Calculated properties

Within BEEF-vdW, Ni2CuAl5 in Pm, monoclinic is found to have a theoretical band gap of 0.00 eV.
Y2Co3Al in R-3m, rhombohedral was studied in r2SCAN meta-GGA (remark: without LO-TO splitting), where its highest zone-center phonon equals 363 cm-1.
Within DFT (PBEsol), LaTi5Al4 in P4/mmm, tetragonal (lattice parameters set to LaSc5Al4 values) (remark: doubtful) is found to have a magnetic moment of 0.16 μB/atom.
Within DFT (PBEsol), Al5NAs4 in Imm2 is found to have an elastic Debye temperature of 417.9 K.